We ran HSE06 on r²SCAN geometries on an O atom (bonded to 3 In; 2.71 Å from the defect) at an O vacancy (charge 0; the missing O was bonded to 4 In; nearest metals In at 2.0 Å, In at 2.2 Å, In at 2.5 Å, In at 2.5 Å and In at 3.4 Å) in In₂O₃ (amorphous) (remark: such values missed their lab check; a learned potential made the glass; it may ionize in a larger cell) and found that its ¹⁷O QCC (C_Q) is 4.82 MHz.
When an O atom (bonded to 2 Ga and 1 Zn; 3.09 Å from the defect) at an O vacancy (charge +2; the missing O was bonded to 3 In; nearest metals In at 2.2 Å, In at 2.4 Å, In at 2.7 Å, Ga at 2.8 Å and Zn at 3.3 Å) in amorphous InGaZnO_x (In/Ga/Zn molar ratio 2/3/1) is calculated with HSE06 on r²SCAN geometries (remark: such values missed their lab check; a learned potential made the glass), the ¹⁷O QCC (C_Q) is 6.24 MHz.